crystal; symmetry; theory; result
HfMnFeAl; F-43m, #216; r2SCAN; "mean Hf Bader volume 14.4 Å³; mean Mn Bader volume 16.1 Å³; mean Fe Bader volume 17.3 Å³; mean Al Bader volume 11.8 Å³"
FeGeF4; Pmn21, #31; r²SCAN+U; "mean Fe Bader volume 10.9 Å³; mean Ge Bader volume 17.9 Å³; mean F Bader volume 14.5 Å³"
TaNbFe2Sb2; Pm; r2SCAN; "mean Ta Bader volume 15.6 Å³; mean Nb Bader volume 15.2 Å³; mean Fe Bader volume 14.1 Å³; mean Sb Bader volume 22.3 Å³"
RaPb2S3; Immm, #71; r²SCAN+rVV10; "mean Ra Bader volume 30.0 Å³; mean Pb Bader volume 26.0 Å³; mean S Bader volume 31.3 Å³"
ReBrCl3; C2/m, #12; r²SCAN+rVV10; "mean Re Bader volume 13.2 Å³; mean Br Bader volume 28.2 Å³; mean Cl Bader volume 25.7 Å³"
C10H12F6NO2P; P-1, #2; r²SCAN+rVV10; "mean C Bader volume 9.8 Å³; mean H Bader volume 4.7 Å³; mean P Bader volume 2.1 Å³; mean O Bader volume 17.8 Å³; mean N Bader volume 10.6 Å³; mean F Bader volume 14.3 Å³"
LiSmS2; R-3m, #166; r2SCAN; "mean Li Bader volume 4.0 Å³; mean Sm Bader volume 17.4 Å³; mean S Bader volume 32.2 Å³"
La2CuSn; P21/m, #11; r2SCAN; "mean La Bader volume 27.3 Å³; mean Cu Bader volume 24.8 Å³; mean Sn Bader volume 37.3 Å³"
Tl3NpSb2Te6; C2/m, #12; r²SCAN+rVV10; "mean Tl Bader volume 31.9 Å³; mean Np Bader volume 24.2 Å³; mean Sb Bader volume 25.6 Å³; mean Te Bader volume 40.0 Å³"
Ba2YSb2; Ibam, #72; r²SCAN+rVV10; "mean Ba Bader volume 33.2 Å³; mean Y Bader volume 20.4 Å³; mean Sb Bader volume 58.6 Å³"
MgCu5; Cmmm, #65; r2SCAN; "mean Mg Bader volume 5.1 Å³; mean Cu Bader volume 13.9 Å³"
GeS2; Ibam, #72; r²SCAN+rVV10; "mean Ge Bader volume 12.8 Å³; mean S Bader volume 32.2 Å³"
ScIr2Si; Cmcm, #63; r2SCAN; "mean Sc Bader volume 9.8 Å³; mean Ir Bader volume 20.8 Å³; mean Si Bader volume 9.7 Å³"
Hf2RuB2; P4/mbm, #127; r2SCAN; "mean Hf Bader volume 11.8 Å³; mean Ru Bader volume 17.7 Å³; mean B Bader volume 11.2 Å³"
AgSb2TeS3; R-3m, #166; r²SCAN+rVV10; "mean Ag Bader volume 21.2 Å³; mean Sb Bader volume 20.4 Å³; mean Te Bader volume 38.5 Å³; mean S Bader volume 26.3 Å³"
LaNiCuAl5; Imm2, #44; r2SCAN; "mean La Bader volume 22.5 Å³; mean Ni Bader volume 28.5 Å³; mean Cu Bader volume 26.6 Å³; mean Al Bader volume 12.1 Å³"
K3AcNb2O8; P-3m1; r2SCAN; "mean K Bader volume 21.4 Å³; mean Ac Bader volume 22.1 Å³; mean Nb Bader volume 11.9 Å³; mean O Bader volume 20.5 Å³"
RhIrBi6; C2/m; r²SCAN+rVV10; "mean Rh Bader volume 20.6 Å³; mean Ir Bader volume 23.7 Å³; mean Bi Bader volume 30.0 Å³"
Ba2Ir2In; C2/c, #15; r2SCAN; "mean Ba Bader volume 26.6 Å³; mean Ir Bader volume 28.8 Å³; mean In Bader volume 25.1 Å³"
C12H14Cr2N2O7; P21, #4; r²SCAN+rVV10; "mean N Bader volume 11.0 Å³; mean H Bader volume 5.3 Å³; mean Cr Bader volume 7.3 Å³; mean C Bader volume 10.2 Å³; mean O Bader volume 18.0 Å³"
TlYbSe2; R-3m, #166; r²SCAN+rVV10; "mean Tl Bader volume 29.3 Å³; mean Yb Bader volume 15.5 Å³; mean Se Bader volume 32.8 Å³"
Rb2PbP2O7; C2/c, #15; r2SCAN; "mean Rb Bader volume 25.4 Å³; mean Pb Bader volume 22.3 Å³; mean P Bader volume 3.0 Å³; mean O Bader volume 16.9 Å³"
ZrCrNi4; F-43m; r2SCAN; "mean Zr Bader volume 13.1 Å³; mean Cr Bader volume 12.5 Å³; mean Ni Bader volume 12.9 Å³"
K3PtHS2O6Cl2; Cmc21, #36; r2SCAN; "mean K Bader volume 20.7 Å³; mean Pt Bader volume 24.2 Å³; mean H Bader volume 1.1 Å³; mean S Bader volume 6.5 Å³; mean Cl Bader volume 33.4 Å³; mean O Bader volume 17.6 Å³"